amorphous InGaZnO4, reaction Ga-O + H2O → Ga-OH + H-O of one molecule with one Ga-O bond, at one 1.91 Å bond picked for a low transition state, with the attacked Ga bonded to 5 O, and the leaving O to 2 Ga and 1 In at angles of 104° and 105° to the bond by r2SCAN on r2SCAN+rVV10 geometries (remark: barely checked against measurements; a learned potential made the glass; other bonds change too; probably about 0.2 eV too low, to judge by coupled cluster on molecules; the search is unsure in glasses with a metal; a higher saddle may lie on the way) -> ΔE‡ (relative to the separated gas molecule and glass) -0.06 eV
F at the Σ7 (321)[-111] symmetric tilt grain boundary in fcc Cu, one solute atom per 0.96 nm² by DFT-PBEsol (remark: only its sign in r2SCAN was checked against measurements) -> Rice-Wang ΔW_sep per solute, most favorable free-surface site on either side of the fracture (< 0 embrittling) -1.83 eV
amorphous Ga-Zn oxide (Ga:Zn = 5:1), Ga atom (bonded to 4 O; 1.81 Å from the defect) at an O vacancy (charge +2; the missing O was bonded to 2 Ga and 1 Zn; nearest metals Ga at 1.8 Å, Zn at 2.4 Å, Ga at 2.5 Å, Ga at 3.2 Å and Ga at 3.5 Å) by DFT (r2SCAN) (remark: not checked against measurements; a learned potential made the glass; without the cell's charged background, about 0.2 eV higher per unit of positive charge; with the core hole its sign may differ) -> initial-state Ga 1s binding energy relative to the average for gallium in the defect-free film 0.68 eV, change in the atom's initial-state Ga 1s binding energy on introducing the defect 0.45 eV
gaseous Si(OH)2(OMe), name: dihydroxo(methoxo)silicon by binary-encounter-Bethe (BEB) theory on G0W0 levels//ωB97X-D3(BJ) (remark: not checked against measurements) -> peak position of the electron-impact ionization cross section 84 eV
bare monoclinic HfO2(001), Si atom (in F3Si; bonded to 3 F, and to O of the surface) of reacted SiF4 (split into F3Si (on Hf and O) and F (on Hf)), coverage 0.95 per nm² by r2SCAN+rVV10 (remark: the surface is metastable, as it has a lower form; other products may be lower) -> minimum bond distance r_min(Si–F) 1.55 Å, largest bond length d(Si–F) 1.62 Å, Si–O(surf) bond length 1.59 Å, height above the topmost non-hydrogen atom of the adsorbate-free surface 1.4 Å
gaseous Zr(SiMe3)Cl3, name: trichloro(trimethylsilyl)zirconium by G0W0@ωB97X-D3(BJ)//ωB97X-D3(BJ) (remark: not checked against measurements) -> vertical ionization energy from occupied level 7 (counted from the HOMO, degenerate levels as one) 13.5 eV, vertical ionization energy from occupied level 8 (counted from the HOMO, degenerate levels as one) 13.9 eV, vertical ionization energy from occupied level 9 (counted from the HOMO, degenerate levels as one) 14.5 eV, vertical ionization energy from occupied level 10 (counted from the HOMO, degenerate levels as one) 15.6 eV, vertical ionization energy from occupied level 11 (counted from the HOMO, degenerate levels as one) 22.1 eV, vertical ionization energy from occupied level 12 (counted from the HOMO, degenerate levels as one) 23.0 eV
vanadium (V) in Im-3m, vacancy-trapped boron by RPBE on rescaled r2SCAN geometries (remark: not checked against measurements; run without spin, though r2SCAN would give the crystal moments) -> log10 of the vacancy-to-host-atom ratio at which half of the boron is trapped at 100 °C -28.7, log10 of the vacancy-to-host-atom ratio at which half of the boron is trapped at 400 °C -16.1, log10 of the vacancy-to-host-atom ratio at which half of the boron is trapped at 800 °C -10.3
the aqueous cleavage of the In-N bond of InF2(H2O)-NHIn(OH)2(H2O) (a cluster model of InN) by HF2⁻, 3 further explicit waters, etchant at 1 mol/L, a path on which the metal first binds the new group by PBE0-D3(BJ)/SMD//B3LYP-D4 (remark: this method missed its lab check; the metal has fewer neighbors than in many solids, so may react far more easily than its film; the metal may hold too few waters; ωB97M-V's barriers on metals are below measured ones; forms with a further bridge, which can be much lower, were left out) -> effective activation Gibbs energy at 25 °C (maximum rise above the lowest preceding minimum, reactants and off-path minima included) 66.9 kJ mol⁻¹, log10(k_Eyring/s⁻¹) per bond at 25 °C with 1 mol/L etchant 1.1
titanium disilicide (TiSi₂) in Cmcm, bound S–vacancy pair, with the vacancy on the Si site,, the lowest of the inequivalent Si sites, S next to 8 Si and 4 Ti by PBEsol on rescaled r2SCAN geometries (remark: not checked against measurements; includes the vacancy's move to another kind of site) -> interstitial S–vacancy binding energy without zero-point correction (positive = attractive) 4.82 eV, energy released when the vacancy captures an interstitial S atom (positive if exothermic, with r²SCAN zero-point correction) 4.85 eV
amorphous InZnO_x (In/Zn = 1/1), Zn atom (bonded to 4 O at 1.99 to 2.01 Å), defect-free, quenched sample 7 by HSE06 on r2SCAN geometries (remark: such values missed their lab check; a learned potential made the glass) -> ⁶⁷Zn NQCC (C_Q) 10.6 MHz
dissociation of adsorbed CCHCHCHCHC into adsorbed CCHCHCCHC and H on Mo/Si-terminated tetragonal MoSi₂(110) by RPBE//rev-vdW-DF2 (remark: the barrier may be too low, as DFT didn't follow the whole path) -> activation energy from the adsorbed reactant 0.96 eV
alpha-alumina in R-3c, bismuth substituting for aluminum, charge -1, spin 1/2, about C3 symmetry, nucleus: Al with 6 O at 1.91 to 1.93 Å, 3.12 Å from the atom with the most spin by r2SCAN on HSE06 geometries -> e²qQ/h of ²⁷Al 1.73 MHz, spin density integrated over the atom's Voronoi cell -0.001 electrons
cobalt-doped wurtzite ZnO (25% of cation sites), stress-free, one quasi-random Zn36Co12O48 cell by DFT (r2SCAN) (remark: not checked against measurements; an electronic state is unsure) -> a lattice parameter 3.236 Å, cell length c 5.210 Å
Br* on Si-terminated Mo₃Si(110) with O preadsorbed at a coverage of 11.8 nm⁻², 1.35 nm² cell by rev-vdW-DF2 (remark: the surface itself rearranges; the layer has a lower arrangement that the search missed) -> adsorbate net charge from Bader charge analysis -0.55 e, work function shift upon adsorption 0.10 eV, largest harmonic frequency of the adsorbed species 198 cm^-1
bare Rh(111), band of the umbrella of CH3 bonded to three Rh (one mode per cell) at the reacting site after the step InMe3 → InMe2* + Me*, 1.0 nm² cell by rev-vdW-DF2 (remark: not checked against measurements; the product may have lower forms) -> infrared band strength per cell for out-of-plane polarisation 6.2 km/mol
fluorine-terminated anatase TiO₂(101) with 5.2 terminal and 5.2 bridging F atoms per square nanometre, Si atom (in H2ISi; bonded to 2 H and I, and to F of the surface) of reacted SiH2I2 (split into FH2ISi (with F from the slab, with no bond to the surface) and I (on Ti)), coverage 0.86 per nm² by HSE06 ΔSCF on r2SCAN+rVV10 geometries (remark: not checked against measurements; other products may be lower) -> EB(Si 2p3/2) − EB(Si 2p3/2, Si bonded to 2 H and 2 I in SiH₂I₂ gas) 0.10 eV